DFT results

Q: What does hybrid DFT (HSE06) give for Sr3AlGaAs4 in C2, no. 5?
A: The alloy formation enthalpy from the C2/c parent compounds Sr3Ga2As4 and Sr3Al2As4 is 0.313 meV atom⁻¹.